Simulation summary

otherwise clean AlSb(110), reaction PH3(g) + Cl* → PH2* + HCl(g) (exchange with a surface group; the molecule's H atom bonds to the surface group's Cl atom, and the rest of the molecule stays on the surface) at a surface Al atom, a neighbouring Sb bears H, 1.61 nm² cell | ωB97M-V//r²SCAN+rVV10 (remark: not checked against measurements) | adsorption energy before reaction (negative if bound) -1.14 eV | reaction energy (from the separated reactants to the separated products) 1.14 eV
hydroxylated monoclinic-phase HfO₂ (1̄11), OH site density 2.3 per nm² terminal plus 2.3 per nm² bridging, reaction O-SiH2(NHtBu)* + H2O → O-SiH2(OH)* + tBuNH2 (co-reactant's ligand exchange; following O-H* + SiH2(NHtBu)2 → O-SiH2(NHtBu)* + tBuNH2; the grafted Si is bonded to two O of the surface), 1.31 nm² surface cell | HSE06-D3(BJ)//r²SCAN+rVV10 (remark: not checked against measurements) | adsorption energy before reaction (negative if bound) -1.30 eV | reaction energy (from the separated reactants to the separated products, at the best site found) -0.32 eV
hydroxylated anatase TiO2(001), with 4.7 terminal OH per nm², reaction OH* + MeSO3H → O3SMe* + H2O (surface group's replacement), 1.28 nm² cell | HSE06-D3(BJ)//r²SCAN+rVV10 (remark: not checked against measurements) | adsorption energy before reaction (negative if bound) -1.11 eV | reaction energy (from the separated reactants to the separated products) -0.54 eV | reaction energy (from the separated reactants to the adsorbed products, before desorption) -1.21 eV | desorption energy of the gaseous product 0.68 eV
(2×1)-reconstructed Si(100) surface with each dimer atom capped by a single H, etch step (*Si)2(*SiH)Si• + SF4(g) → (*Si)2(*SiH)SiF + SF3(g) (the dangling bond taking F from SF4), 1.18 nm² surface cell | r²SCAN+rVV10 (remark: not checked against measurements) | adsorption energy before reaction (negative if bound) -0.64 eV | reaction energy (from the separated reactants to the adsorbed products, before desorption) -1.97 eV
(2×1)-reconstructed Ge(100) surface with each dimer atom capped by a single H, etch step (*Ge)2(*GeH)Ge• + NF3(g) → (*Ge)2(*GeH)GeF + NF2(g) (the dangling bond taking F from NF3), 1.28 nm² surface cell | rev-vdW-DF2//r²SCAN+rVV10 (remark: not checked against measurements) | adsorption energy before reaction (negative if bound) -0.14 eV | reaction energy (from the separated reactants to the separated products) -2.04 eV | reaction energy (from the separated reactants to the adsorbed products, before desorption) -2.17 eV | desorption energy of the gaseous product 0.13 eV
α-quartz SiO2(0001) with 9.7 F per nm², etch step (*O)SiF3 + Cl(g) → *O• + SiClF3(g) (Cl• breaking the last Si-O back bond, from the Si side; once the site has reacted with 1 HF), 1.44 nm² cell | RPBE//r²SCAN+rVV10 (remark: not checked against measurements; without the halogen atom's spin-orbit coupling) | adsorption energy before reaction (negative if bound) 0.09 eV | reaction energy (from the separated reactants to the separated products) 0.45 eV | reaction energy (from the separated reactants to the adsorbed products, before desorption) 0.70 eV
hydroxylated monoclinic ZrO2(-111), with 2.3 terminal OH, 2.3 bridging OH and 2.3 H2O per nm², reaction O-H* + SiH2(NEt2)2 → O-SiH2(NEt2)* + HNEt2 (first ligand exchange), 1.33 nm² cell | ωB97M-V//r²SCAN+rVV10 (remark: not checked against measurements) | adsorption energy before reaction (negative if bound) -1.14 eV | reaction energy (from the separated reactants to the separated products) -1.01 eV | reaction energy (from the separated reactants to the separated products, at the best site found) -1.42 eV | reaction energy (from the separated reactants to the adsorbed products, before desorption) -1.48 eV | desorption energy of the gaseous product 0.48 eV
β-Si3N4(0001) with 6.0 NH2 and 6.0 NH per nm², reaction N-H* + Cu(hfac)(vtms) → N-Cu(vtms)* + Hhfac (first ligand exchange; vtms = vinyltrimethylsilane), 1.50 nm² cell | rev-vdW-DF2//r²SCAN+rVV10 (remark: not checked against measurements) | adsorption energy before reaction (negative if bound) -1.10 eV | reaction energy (from the separated reactants to the separated products) 1.23 eV | reaction energy (from the separated reactants to the separated products, at the best site found) 1.03 eV | reaction energy (from the separated reactants to the adsorbed products, before desorption) 0.70 eV | desorption energy of the gaseous product 0.53 eV